First-principles data

the wet-chemical oxidation of silicon by an aqueous HF/H$_2$O$_2$ mixture as modeled at the Si-Si bond of the SiHF$_2$-SiH$_3$ cluster (3 extra explicit H2O, preassociated etchant at 1 mol/L, multistep oxidation) was studied in r²SCAN-D4/SMD//B3LYP-D4 (remark: this method missed its lab check), where its Δ‡G at 25 °C (greatest increase from the reactants or any preceding local minimum) equals 25.2 kJ mol⁻¹ and its log10(k$_{Eyring}$/s⁻¹) per bond at 25 °C with 1 mol/L pre-associated etchant equals 8.4.